Computed values

| formula | space group | system | method | remark | result |
|---|---|---|---|---|---|
| TaAs$_2$ | C2/m, no. 12 | Zr substitutional on Ta (Zr$_{\mathrm{Ta}}$), Zr doping level: 10% | r²SCAN | - | a-axis length 9.401 Å; b-axis lattice constant 3.409 Å; lattice parameter c 7.847 Å; doped-site bond distance d$_{avg}$, averaged over the 11 nearest neighbours 2.908 Å; relative change in volume per atom 0.995 % |
| NiGaO$_3$ | R$\bar{3}$, no. 148 | (100) face, 8.2 Å thick layer | HSE03 | - | max. atomic spin moment m$_s$ 0.983 μ_B |
| rhombohedral perovskite LaCuO$_3$ | - | Ga substitutional on Cu (Ga$_{\mathrm{Cu}}$), 1 of 8 replaced | LDA | - | density of states N(E) averaged over approximately E$_F$ ± 0.4 eV 0.271 states/eV per atom |
| 1T-ZrTe$_2$ | - | Pb substitutional on Zr (Pb$_{\mathrm{Zr}}$), Pb doping level: 5.56% | HSE06 | - | density of states N(E) averaged over approximately E$_F$ ± 0.4 eV 0.197 states/eV per atom |
| HfTi$_2$C$_2$N | P3m1, no. 156 | neutral N antisite on the C site (N$_{\mathrm{C}}$) (next to 6 Ti), relative to the pure elements, supercell of 54 atoms | r²SCAN+rVV10+SOC | doubtful: it includes the strain energy of another functional's geometry | formation enthalpy -1.83 eV |
| Pb4O2SBr2 | C2/m | sheet, 1 layer | r²SCAN | - | E$_{vac}$ − E$_{CBM}$ 3.51 eV |
| ZrO$_2$ | P4$_2$/nmc, no. 137 | Mn substitutional on Zr (Mn$_{\mathrm{Zr}}$), 1 of 8 replaced | PBEsol | - | ΔE$_{sub}$ 6.42 eV |
| CaPt$_2$ZnSi | P4/nmm, no. 129 | neutral native Zn interstitial (Zn$_{\mathrm{i}}$), 30 atoms per supercell | r²SCAN+SOC | - | density of states N(E) averaged over approximately E$_F$ ± 0.4 eV 0.385 states/eV per atom |
| full-Heusler Co$_2$FeAl | - | - | PBEsol+DMFT | - | largest screened d-shell local moment in the paramagnetic phase 2.545 μ_B; highest instantaneous on-site magnetic moment of the d electrons 2.762 μ_B |
| MgCu$_9$In$_2$ | C2/m, no. 12 | neutral interstitial B atom (B$_{\mathrm{i}}$), relative to the pure elements, supercell of 36 atoms | PBEsol | doubtful: it relaxed to a cell whose proportions differ from the given one's by over 8% | formation enthalpy 1.43 eV |
| ZrRhCuIn | - | (110) thin film, approximately 9 Å thick, with Ag on the outermost Cu sites | HSE12+SOC | - | E$_{vac}$ − E$_F$ 4.09 eV |
| VMoSb$_4$ | Cm, no. 8 | Re substitutional on Mo (Re$_{\mathrm{Mo}}$), 1 of 6 replaced | HSE12s | - | density of states N(E) averaged over approximately E$_F$ ± 0.4 eV 0.304 states/eV per atom |